First-principles data

- orthorhombic cesium rubidium thallium antimonide CsRbTlSb (Imm2, no. 44): PBEsol formation energy -0.32 eV per atom
- monoclinic GeSi2C3 (Cm, no. 8), Ge_C^{×} (site 1 of 3), supercell size: 54 atoms: r²SCAN+D3(BJ) (remark: doubtful: the cell isn't fully relaxed) calculated widest gap near the Fermi level 0.571 eV, calculated gap between filled and empty levels 0.571 eV
- tetragonal Ta-W compound Ta8W (I4/mmm, no. 139): PBEsol elastic constant C33 323.6 GPa, elastic constant C44 79.85 GPa, Poisson's ratio (Hill average) 0.338, longitudinal speed of sound in a polycrystal 4.326 km/s, transverse speed of sound in a polycrystal 2.138 km/s, elastic Debye temperature 275.7 K
- orthorhombic vanadium carbide V3C (Cmcm, no. 63): HISS density of states within about 0.2 eV of the Fermi level 0.341 states/eV per atom